Simulation summary

At the linear response in PBEsol level, CuRhZr₄ (space group P4/nbm) shows an electron-phonon coupling λ of 0.54. At the GGA-PBEsol level, ZnMoO4·H2O (space group P-1) shows a volume of 12 Å³/atom. At the r²SCAN level, In₂HgSe₂ (space group P6̄m2) shows an electronic permittivity by r2SCAN of 7.36. According to r²SCAN, Cs2Al2As2O7 (space group Imm2) has a net moment of 0.0 μB/atom. According to DD-r2SCANH with spin-orbit coupling, SnCaP₂Se₆ (space group P1̄) has a theoretical band gap of 2.4 eV. According to Boltzmann equation in PET-MAD, on a structure that the potential relaxed and DFT didn't, potassium hexafluoroaurate(V) (space group R3̄) (temperature: 300) has a mean lattice thermal conductivity at 300 K by the Boltzmann equation in a learned potential of 0.91 W/(m K), a lattice thermal conductivity in its best direction at 300 K by the Boltzmann equation in a learned potential of 1.04 W/(m K), a lattice thermal conductivity in its worst direction at 300 K by the Boltzmann equation in a learned potential of 0.85 W/(m K), a ratio of the best direction's lattice thermal conductivity to the worst's at 300 K by the Boltzmann equation in a learned potential of 1.23, a mean lattice thermal conductivity with one isotope of each element at 300 K by the Boltzmann equation in a learned potential of 0.91 W/(m K) and a mean width of the phonons, as a share of their frequency, at 300 K by the Boltzmann equation in a learned potential of 5.1 %. According to r²SCAN, Ti₅Na₂C₃O₄ (space group R3̄m) has a net moment of 0.0 μB/atom. At the r2SCAN+rVV10 level, CdNO₃Cl (space group Pnma) shows an energy of formation of -0.8 eV/atom.